{"formula": "rhombohedral CsMoCl6", "sg": "No. 166", "xc": "DFT-PBEsol", "density [g/cm³]": 3.18, "states at Fermi level [per eV per atom]": 0.99}
{"formula": "tetragonal PdPtI8", "sg": "No. 80", "xc": "r2SCAN+rVV10", "density [g/cm³]": 6.16, "energy above competing phases [meV/atom]": 15, "cohesive energy [eV/atom]": 2.37}
{"formula": "CaFe3Co2", "sg": "P6/mmm", "xc": "DFT-r2SCAN", "density [g/cm³]": 6.10, "cohesive energy [eV/atom]": 4.17, "states at Fermi level [per eV per atom]": 0.497}
{"formula": "cubic HgIr2O4", "sg": "No. 227", "xc": "DFT-r2SCAN", "density [g/cm³]": 11.88, "energy above competing phases [meV/atom]": 266, "cohesive energy [eV/atom]": 4.27}
{"formula": "LuIrOSe2", "sg": "P-3m1", "xc": "vdW-DF-cx", "density [g/cm³]": 9.98, "energy above competing phases [meV/atom]": 145}
{"formula": "Re2Pd", "sg": "P-3m1", "case": "no spin", "xc": "DFT-r2SCAN", "density [g/cm³]": 17.96, "cohesive energy [eV/atom]": 6.40, "states at Fermi level [per eV per atom]": 0.89}
{"formula": "Sc3In3Sn4", "sg": "Amm2", "xc": "DFT-r2SCAN", "density [g/cm³]": 6.80, "energy above competing phases [meV/atom]": 25, "cohesive energy [eV/atom]": 3.65, "states at Fermi level [per eV per atom]": 0.44}
{"formula": "tetragonal CrSb", "sg": "No. 129", "experiment": "CrSb (hexagonal, P63/mmc): density = 7.11 g/cm³ (298 K)", "xc": "DFT-r2SCAN", "density [g/cm³]": 6.85, "energy above competing phases [meV/atom]": 169, "cohesive energy [eV/atom]": 2.99, "states at Fermi level [per eV per atom]": 0.38}
{"formula": "cubic Gd2NiRh", "sg": "No. 225", "xc": "DFT-r2SCAN", "density [g/cm³]": 9.86, "energy above competing phases [meV/atom]": 50, "cohesive energy [eV/atom]": 5.04, "states at Fermi level [per eV per atom]": 0.56}
{"formula": "CsCoO2", "sg": "C2/c", "xc": "r2SCAN+U", "density [g/cm³]": 4.81, "energy above competing phases [meV/atom]": -24}
{"formula": "perovskite EuPdH3", "xc": "DFT-PBE", "density [g/cm³]": 7.87, "energy above competing phases [meV/atom]": -123, "cohesive energy [eV/atom]": 3.02, "states at Fermi level [per eV per atom]": 0.50}
{"formula": "rhombohedral Ca2Mg2Cu15", "sg": "No. 166", "xc": "DFT-r2SCAN", "density [g/cm³]": 6.67, "energy above competing phases [meV/atom]": 40, "cohesive energy [eV/atom]": 3.55, "states at Fermi level [per eV per atom]": 0.36}
{"formula": "tetragonal Cs2NbHO3", "sg": "No. 107", "xc": "DFT-r2SCAN", "density [g/cm³]": 5.24, "energy above competing phases [meV/atom]": 36}
{"formula": "trigonal Cs3Mo2Cl9", "sg": "No. 164", "xc": "r2SCAN+rVV10", "density [g/cm³]": 3.82, "cohesive energy [eV/atom]": 3.66}
{"formula": "monoclinic WO2", "experiment": "density = 10.82 g/cm³ (δ, theoretical (X-ray) density)", "xc": "r2SCAN+U", "density [g/cm³]": 10.46}
{"formula": "orthorhombic CaPt", "sg": "No. 63", "xc": "DFT-PBE", "density [g/cm³]": 8.36, "cohesive energy [eV/atom]": 4.58, "states at Fermi level [per eV per atom]": 0.18}